Computed values

We ran DFT (r2SCAN) on Ac1 Ba2 O6 Pu1 (P21/c, No. 14) and found that its energy separation to the next valence band of the same spin is 0.00 eV.
We ran r²SCAN+rVV10 on C28H30MnN4O8 (P-1, No. 2) and found that its Mn local moment is 4.14 μ_B.
When Zr3Pd2In3 (P-62m) is calculated with DFT (r2SCAN), the L* value is 78, the a* value is -1, the b* (CIELAB color) is 5 and the colour coordinate C* (CIELAB) is 5.
When Ca6 La1 Sr1 (C2/m, No. 12) is calculated with DFT (r2SCAN), the C44 is 16.4 GPa, the C55 is 9.6 GPa, the C66 is 14.9 GPa, the C15 is -7.1 GPa, the C25 is -1.1 GPa and the C35 is 7.3 GPa.
When Ca2IrPt3Ge4 (P-4m2) is calculated with DFT (r2SCAN), the plasma frequency is 4.40 eV, the root mean square (RMS) electron velocity on the Fermi surface is 6.55 ×10⁵ m/s, the interconnect figure of merit ρλ is 17.0 ×10⁻¹⁶ Ω m², the smallest intraband plasma frequency is 2.32 eV, the Drude plasma energy (maximum over directions) is 5.14 eV and the product of resistivity and electron mean free path along the most favourable axis is 12.4 ×10⁻¹⁶ Ω m².
We ran DFT (r2SCAN) on Ga6 La4 O15 (Ima2, No. 46) and found that its C44 is 66.3 GPa, its C55 is 36.7 GPa and its C66 is 38.1 GPa.
When Ag1 La2 Ru1 Zn1 (P21/m, No. 11) is calculated with DFT (r2SCAN), the reflectivity at 450 nm is 57 %, the reflectivity at 550 nm is 57 %, the reflectivity at 633 nm is 57 % and the reflectivity at 650 nm is 57 %.
When B1 Hf3 N3 Zr1 (Pm-3m, No. 221) is calculated with DFT (r2SCAN), the imaginary part of the dielectric constant due to interband transitions at 0.5 eV is 43, the imaginary part of the dielectric constant due to interband transitions at 0.75 eV is 42, the imaginary part of the dielectric constant due to interband transitions at 1 eV is 25, the imaginary part of the dielectric constant due to interband transitions at 1.25 eV is 8.3, the imaginary part of the dielectric constant due to interband transitions at 1.5 eV is 6.3 and the imaginary part of the dielectric constant due to interband transitions at 2 eV is 11.
When Ni2AuIn (P4/mmm) is calculated with DFT (r2SCAN), the C11 is 244 GPa, the C12 is 114 GPa, the C13 is 140 GPa, the C33 is 202 GPa, the C44 is 94.4 GPa and the C66 is 63.6 GPa.
When S3 Ti2 (C2/m, No. 12) is calculated with DFT (r2SCAN), the C11 is 177 GPa, the C12 is 37.6 GPa, the C13 is 48.9 GPa, the C22 is 170 GPa, the C23 is 48.4 GPa and the C33 is 151 GPa.
When Ir1 Sr2 Zn2 (C2/m, No. 12) is calculated with DFT (r2SCAN), the average Bader volume of Sr is 21.6 Å³, the average Bader volume of Ir is 31.8 Å³ and the average Bader volume of Zn is 26.2 Å³.
We ran DFT (r2SCAN) on Ag1 Al2 Au7 (I4/mmm, No. 139) and found that its bare conduction-electron plasma energy E_p is 7.17 eV, its localized surface plasmon resonance quality factor −ε_1/ε_2 at 633 nm is 2.9, its solar absorptance of an opaque sample is 17 %, its light transmittance τ_v of a 10 nm layer is 38 %, its hyperbolic bandwidth is 0.00 eV and its mean imaginary dielectric constant ε₂ due to interband transitions at wavelengths of 800 to 2500 nm is 51.